We ran ωB97M-V//r2SCAN+rVV10 on the reaction Ru(PhEt)(Et-chd·H)* + H2 → Ru(Et-chd·H)(H2)* + PhEt (with further changes of bonds, with the co-reactant's H-H bond parted) on hydroxylated monoclinic ZrO2(-111), with 4.5 bridging OH per nm², carrying the product of O-H* + Ru(PhEt)(Et-chd) → O-Ru(PhEt)(Et-chd·H)* (1.33 nm² cell) (remark: not checked against measurements; a lower path may exist; an unconfirmed saddle; other bonds change too; the saddle may be that of another motion) and found that its activation barrier relative to the adsorbed state is 1.33 eV and its ΔE‡ relative to the separated reactants is 1.06 eV. We ran transition-state theory on ωB97M-V//r2SCAN+rVV10 on the reaction C2F3O2* + H2O → CF3COOH + OH* at a full inhibitor layer of CF3COOH (bound by CF3COOH + OH* → C2O2F3* + H2O; 3.4 per nm²) on a-SiO<sub>2</sub> (4.1 OH/nm²) (supercell area 1.45 nm², p<sub>gas</sub> = 10 Pa) (remark: r2SCAN+rVV10 missed its lab check on layers' densities and losses; an unconfirmed saddle; one patch of a glass that a learned potential made; the slab has a lower form; with estimated vibrations) and found that its Arrhenius activation energy E<sub>a</sub> with the adsorbed state as initial state, T = 250 °C is 0.87 eV, its log10 of the first-order rate constant for reaction of the adsorbed species, in s⁻¹, at 250 °C is 6.3, its lg(k<sub>rev</sub>/s⁻¹), T = 250 °C is 7.8 and its log10 of the reaction probability per surface collision at 250 °C is -5.5. We ran rev-vdW-DF2//r2SCAN+rVV10 on the reaction O-H* + InCp → O-In* + CpH (InCp = (cyclopentadienyl)indium) at a full inhibitor layer of (dimethylamino)trimethylsilane (bound by SiMe3(NMe2) + H* → SiC3H9* + C2H7N; 2.5 per nm²), less one molecule per cell, on a-HfO<sub>2</sub> (6.7 OH/nm²) (simulation cell cross-section 1.19 nm²) (remark: not checked against measurements; one patch of a glass that a learned potential made) and found that its ΔE‡ relative to the separated reactants is 0.13 eV, its activation barrier relative to the adsorbed state is 0.75 eV, its ΔE<sub>TS</sub>, inhibited minus uninhibited surface, each at its best site is 0.14 eV, its ΔE, separated reactants → adsorbed products is -0.47 eV and its E(separated products) − E(separated reactants) is -0.08 eV. When the reaction 2 PC4H10O3* → PC4H10O2* + PC4H9O3* + HO* at a full inhibitor layer of butylphosphonic acid (bound by BuPO3H2 → PC4H10O3* + ½ H2; 5.6 per nm²) on clean (100)-oriented TiN surface (simulation cell cross-section 1.78 nm²) is calculated with transition-state theory on rev-vdW-DF2//r2SCAN+rVV10 (remark: r2SCAN+rVV10 missed its lab check on layers' densities and losses; other bonds change too; the products may lie far above their lowest places; with estimated vibrations), the lg(k<sub>rev</sub>/s⁻¹), T = 250 °C is 12.1. We ran transition-state theory on optB88-vdW//r2SCAN+rVV10 on bis(ethylcyclopentadienyl)ruthenium adsorbed on a full inhibitor layer of 1,3-diisopropylimidazol-2-ylidene (bound by IiPr → C9H15N2* + ½ H2; 1.9 per nm²) on Ru (0001), bare (simulation cell cross-section 1.57 nm²) (remark: not checked against measurements; with estimated vibrations) and found that its Arrhenius E<sub>des</sub> for intact molecular desorption at 250 °C is 0.78 eV, its common logarithm of k<sub>des</sub> in s⁻¹ for the molecularly adsorbed species leaving intact at 150 °C is 9.0, its common logarithm of k<sub>des</sub> in s⁻¹ for the molecularly adsorbed species leaving intact at 250 °C is 10.8 and its common logarithm of k<sub>des</sub> in s⁻¹ for the molecularly adsorbed species leaving intact at 350 °C is 11.9. When the reaction Ru(EtCp)2 → C14H17Ru* + H* (by C-H scission; Ru(EtCp)2 = bis(ethylcyclopentadienyl)ruthenium) at a full inhibitor layer of butyl(dimethylamino)dimethylsilane (bound by SiMe2(nBu)(NMe2) → SiC8H20N* + ½ H2; 1.3 per nm²) on bare Cu(111) (1.48 nm² cell) is calculated with optB88-vdW//r2SCAN+rVV10 (remark: not checked against measurements), the ΔE, separated reactants → adsorbed products is -0.20 eV. We ran transition-state theory on rev-vdW-DF2//r2SCAN+rVV10 on the reaction N-H* + Hf(NEtMe)4 → N-Hf(NEtMe)3* + HNEtMe (Hf(NEtMe)4 = tetrakis(ethylmethylamido)hafnium) on Si(100)-(2×1) surface with one NH<sub>2</sub> and one H per dimer and all NH<sub>2</sub> groups aligned on one side of the row (supercell area 1.18 nm², p<sub>gas</sub> = 10 Pa) (remark: this method missed its lab check on sticking probabilities; crowded by its periodic images) and found that its log10 of the net rate per site in s⁻¹ at 150 °C, for this reaction in the absence of competing ones is 1.4, its log10 of the net rate per site in s⁻¹ at 250 °C, for this reaction in the absence of competing ones is 0.1, its log10 of the net rate per site in s⁻¹ at 350 °C, for this reaction in the absence of competing ones is -0.7 and its log10 of the net rate per site in s⁻¹ at 450 °C, for this reaction in the absence of competing ones is -1.3. When HfCl4 adsorbed on a full inhibitor layer of (dimethylamino)dimethyl(3,3,3-trifluoropropyl)silane (bound by SiMe2(C2H4CF3)(NMe2) → SiC6H13NF3* + CH3*; 1.3 per nm²) on W (110), bare (simulation cell cross-section 1.48 nm²) is calculated with transition-state theory on r2SCAN+rVV10 (remark: not checked against measurements; the inhibitors move aside, over an unknown barrier; with estimated vibrations), the Arrhenius E<sub>des</sub> for intact molecular desorption at 250 °C is 1.84 eV, the log10(A<sub>des</sub> / s⁻¹) for molecular desorption at 250 °C is 18.3, the common logarithm of k<sub>des</sub> in s⁻¹ for the molecularly adsorbed species leaving intact at 150 °C is -3.7, the common logarithm of k<sub>des</sub> in s⁻¹ for the molecularly adsorbed species leaving intact at 250 °C is 0.5 and the common logarithm of k<sub>des</sub> in s⁻¹ for the molecularly adsorbed species leaving intact at 350 °C is 3.4. We ran transition-state theory on r2SCAN+rVV10 on the reaction O-H* + Ru(EtCp)2 → O-Ru(EtCp)* + EtCpH (Ru(EtCp)2 = bis(ethylcyclopentadienyl)ruthenium) at a full inhibitor layer of aniline (bound by aniline + OH* → C6H6N* + H2O; 3.3 per nm²), less one molecule per cell, on hexagonal-phase La<sub>2</sub>O<sub>3</sub>(0001) hydroxylated to 10.0 OH groups/nm² (supercell area 1.20 nm², p<sub>gas</sub> = 10 Pa) (remark: not checked against measurements; other bonds change too; the slab has a lower form; the surface has many forms, and lower ones may exist; with estimated vibrations) and found that its log10 of the net rate per site in s⁻¹ at 150 °C, for this reaction in the absence of competing ones is -22.5, its log10 of the net rate per site in s⁻¹ at 250 °C, for this reaction in the absence of competing ones is -18.5 and its log10 of the net rate per site in s⁻¹ at 350 °C, for this reaction in the absence of competing ones is -15.8. When bis(acetylacetonato)dioxomolybdenum adsorbed on a full inhibitor layer of acetylacetone (enol) (bound by Hacac + OH* → C5H7O2* + H2O; 3.6 per nm²) on amorphous Al2O3 with 7.2 OH per nm² (1.11 nm² cell, gas at 10 Pa) is calculated with transition-state theory on rev-vdW-DF2//r2SCAN+rVV10 (remark: not checked against measurements; crowded by its periodic images; one patch of a glass that a learned potential made; the slab has a lower form; with estimated vibrations), the log10(equilibrium coverage) of the molecularly adsorbed species at 250 °C, as a fraction of sites and with reactions neglected is -8.7. We ran optB88-vdW//r2SCAN+rVV10 on the reaction Si-H* + HfCp(NMe2)3 → Si-Hf(C5H5)(NMe2)2* + HNMe2 (HfCp(NMe2)3 = (cyclopentadienyl)tris(dimethylamido)hafnium) on Si-H/NH-terminated β-Si<sub>3</sub>N<sub>4</sub>(0001) (6.0 and 6.0 nm⁻², respectively) (simulation cell cross-section 1.50 nm²) (remark: not checked against measurements) and found that its E(separated products) − E(separated reactants) is 0.71 eV. We ran optB88-vdW//r2SCAN+rVV10 on HfCl4 adsorbed on a full inhibitor layer of butanethiol (bound by BuSH + OH* → C4H9S* + H2O; 3.8 per nm²) on disordered RuO2 layer on Ru(0001), with 3.8 OH per nm² (a model of ruthenium's native oxide) (1.57 nm² cell) (remark: not checked against measurements; includes a rearrangement of the surface; its electronic state is in doubt; one patch of a glass that a learned potential made) and found that its adsorption energy for molecular (undissociated) adsorption, negative if favourable is -1.30 eV.